r²SCAN+U gives the (2-10) facet of Ca2O9Ti5 (No. 1) (on: cation) (remark: with the H2O split) an adsorption energy of H2O on a metal or metalloid ion of -1.66 eV.
DFT (r2SCAN) gives the (110) facet of HP-vanadyl pyrophosphate (on: cation) an adsorption energy of H2O on a metal or metalloid ion of -1.08 eV, an adsorption energy of NH3 on a metal or metalloid ion of -1.44 eV and an adsorption energy of H2O on a metal or metalloid ion less that of NH3 of 0.36 eV.
DFT (r2SCAN) gives the (001) facet of HfTiO4 (hafnium titanate) (No. 12) (on: cation) an adsorption energy of H2O on a metal or metalloid ion of -0.88 eV, an adsorption energy of NH3 on a metal or metalloid ion of -1.12 eV and an adsorption energy of H2O on a metal or metalloid ion less that of NH3 of 0.24 eV.
r²SCAN+U gives the (01-1) facet of CrFe2O12V3 (No. 2) (on: cation) an adsorption energy of H2O on a metal or metalloid ion of -1.42 eV, an adsorption energy of NH3 on a metal or metalloid ion of -1.62 eV and an adsorption energy of H2O on a metal or metalloid ion less that of NH3 of 0.20 eV.
r²SCAN+U predicts that the (100) facet of CoO6TaTi (No. 35) (on: cation) has an adsorption energy of H2O on a metal or metalloid ion of -0.97 eV, an adsorption energy of NH3 on a metal or metalloid ion of -1.52 eV and an adsorption energy of H2O on a metal or metalloid ion less that of NH3 of 0.55 eV.
DFT (r2SCAN) predicts that the (100) facet of beta-gallium oxide (No. 12) has an adsorption energy of H2O on a metal or metalloid ion of -0.65 eV, an adsorption energy of NH3 on a metal or metalloid ion of -0.82 eV and an adsorption energy of H2O on a metal or metalloid ion less that of NH3 of 0.17 eV.
r²SCAN+U gives the (112) surface of HgCrO4 (Cmcm) (on: cation) an adsorption energy of H2O on a metal or metalloid ion of -0.49 eV, an adsorption energy of NH3 on a metal or metalloid ion of -1.11 eV and an adsorption energy of H2O on a metal or metalloid ion less that of NH3 of 0.62 eV.
r²SCAN+U gives the (011) facet of vanadium dioxide(M) (on: cation) an adsorption energy of H2O on a metal or metalloid ion of -0.84 eV, an adsorption energy of NH3 on a metal or metalloid ion of -1.07 eV and an adsorption energy of H2O on a metal or metalloid ion less that of NH3 of 0.23 eV.
r²SCAN+U gives the (001) facet of Cr7IrO32Ta8 (No. 2) (on: cation) an adsorption energy of H2O on a metal or metalloid ion of -1.58 eV, an adsorption energy of NH3 on a metal or metalloid ion of -2.45 eV and an adsorption energy of H2O on a metal or metalloid ion less that of NH3 of 0.87 eV.
r²SCAN+U gives the (113) facet of O24PdTi11 (No. 3) an adsorption energy of H2O on a metal or metalloid ion of -2.02 eV, an adsorption energy of NH3 on a metal or metalloid ion of -2.52 eV and an adsorption energy of H2O on a metal or metalloid ion less that of NH3 of 0.50 eV.
DFT (r2SCAN) gives the (10-2) facet of BaO8TeV2 (No. 14) an adsorption energy of H2O on a metal or metalloid ion of -0.81 eV, an adsorption energy of NH3 on a metal or metalloid ion of -0.71 eV and an adsorption energy of H2O on a metal or metalloid ion less that of NH3 of -0.10 eV.
r²SCAN+U predicts that the (10-14) facet of CrFe7Mo12O48 (No. 146) has an adsorption energy of H2O on a metal or metalloid ion of -1.49 eV, an adsorption energy of NH3 on a metal or metalloid ion of -1.87 eV and an adsorption energy of H2O on a metal or metalloid ion less that of NH3 of 0.38 eV.